HSE06 predicts that CaLaNbO6Zn [#1] has a Debye temperature from elastic constants of 457.0 K.